We ran ωB97M-V without VV10//ωB97X-D3(BJ) on gaseous SiH2FCl (name: chlorofluorosilane) and found that its molecular dipole moment is 1.35 D and its rotationally averaged electronic polarisability in the static limit is 5.92 Å^3.
We ran HISS on Ga_N in wurtzite GaN (net spin 3 μB at charge +1 and 2 μB at charge 0) (remark: from an extrapolated curve; such barriers missed their lab check, and real ones can be far lower) and found that its classical electron-capture energy barrier from the crossing of the configuration-coordinate curves, initial charge +1 is 0.30 eV.
When a Zn atom (neighbours O at 1.83, 1.90 and 2.03 Å; H at 1.68 Å; nearest metal Zn at 2.71 Å; 1.68 Å from the defect) at interstitial H (charge 0; as H on metal; nearest metals Zn at 1.7 Å, Zn at 1.8 Å, Zn at 3.0 Å, Zn at 3.1 Å and Zn at 3.3 Å) in amorphous oxide of Ga and Zn in the atomic ratio 1:5 is calculated with LAK on r2SCAN geometries (remark: a learned potential made the glass; the isotropic part lacks core polarization; this form is never the stable one in HSE06), the a_iso(⁶⁷Zn) is -64.0 MHz, the principal value of A(⁶⁷Zn) with the smallest magnitude is -51.0 MHz, the intermediate-magnitude principal value of the ⁶⁷Zn hyperfine tensor is -56.0 MHz and the zinc-67 principal hyperfine parameter A of largest magnitude is -86.0 MHz.
We ran r2SCAN on HSE06 geometries on Ga on Si's site in alpha-quartz SiO2 [P3221] (charge 0, spin 1/2, about C1 symmetry, nucleus: Si with 4 O at 1.59 to 1.69 Å, 1.69 Å from the atom with the most spin) (remark: HSE06, which gave the structure, may spread the hole too far) and found that its spin-up minus spin-down electron count in the atom's Voronoi cell is -0.012 electrons.